Calculated properties

r2SCAN gives Ti3V3Ge5 [C2/m] a formation energy from the elements of -0.6 eV per atom.
r2SCAN gives Co4Ni15Zn [P4/mmm] a formation energy from the elements of 0.0 eV per atom.
r2SCAN+rVV10 gives CaY3Te4 [Cmmm] a formation energy from the elements of -1.6 eV per atom.
r2SCAN predicts that Hf6Zn5Al [Immm] has a formation energy from the elements of -0.2 eV per atom.
r2SCAN gives CaRh6Si3As [P-6m2] a formation energy from the elements of -0.9 eV per atom.
r2SCAN+rVV10 gives KAcSiSe4 [P21/m] a formation energy from the elements of -1.5 eV per atom.
r2SCAN predicts that Rh6In2C [P4/mmm] has a formation energy from the elements of -0.2 eV per atom.
r2SCAN+rVV10 gives C4H2O4N2 [P21/c] a formation energy from the elements of -0.7 eV per atom.
r2SCAN gives YSc2SiC [P4/mmm] a formation energy from the elements of -0.7 eV per atom.
r2SCAN+U gives cubic Mn3B7O13Br a formation energy from the elements of -2.5 eV per atom.
r2SCAN gives Y6O [Pnma] a formation energy from the elements of -0.9 eV per atom.
r2SCAN predicts that Nb2RhPt9 [P4/mmm] has a formation energy from the elements of -0.5 eV per atom.
r2SCAN+rVV10 gives C15H14FNO4 [Pc] a formation energy from the elements of -0.3 eV per atom.
r2SCAN gives Y5In3 [I4/mcm] a formation energy from the elements of -0.6 eV per atom.
r2SCAN+rVV10 predicts that TlCrSnS4 [Pm] has a formation energy from the elements of -0.7 eV per atom.
r2SCAN gives BaPtSi2 [R-3m] a formation energy from the elements of -0.8 eV per atom.
r2SCAN+rVV10 gives RbCaSbCl6 [P312] a formation energy from the elements of -1.9 eV per atom.
r2SCAN gives Zr6NbAu [I4/mmm] a formation energy from the elements of -0.1 eV per atom.
r2SCAN+U+rVV10 gives MnPtI6 [P-31m] a formation energy from the elements of -0.4 eV per atom.
r2SCAN predicts that RaPtCm2O5 [P4/mbm] has a formation energy from the elements of -2.8 eV per atom.
r2SCAN predicts that La2MnFeSi4 [Amm2] has a formation energy from the elements of -0.6 eV per atom.
r2SCAN+rVV10 predicts that Rb2SnS3 [C2/m] has a formation energy from the elements of -1.1 eV per atom.
r2SCAN gives Sc2Pd4Zn3 [C2/m] a formation energy from the elements of -0.7 eV per atom.
r2SCAN predicts that Rh4PdB2 [Ima2] has a formation energy from the elements of -0.2 eV per atom.
r2SCAN+U predicts that Sr6PuO8 [Fm-3m] has a formation energy from the elements of -3.1 eV per atom.
r2SCAN+rVV10 predicts that La3YTe6 [R-3] has a formation energy from the elements of -1.7 eV per atom.
r2SCAN gives Pd2AgAu9 [P4/mmm] a formation energy from the elements of -0.1 eV per atom.
r2SCAN gives YNi3ZnB [P6/mmm] a formation energy from the elements of -0.5 eV per atom.
r2SCAN predicts that CuAuS [Cmcm] has a formation energy from the elements of -0.2 eV per atom.
r2SCAN+rVV10 gives Rb2CuI3 [C2/c] a formation energy from the elements of -1.2 eV per atom.
r2SCAN+rVV10 gives CuH10As4O16 [P-1] a formation energy from the elements of -1.2 eV per atom.
r2SCAN gives Ni6GaSn [P-6m2] a formation energy from the elements of -0.2 eV per atom.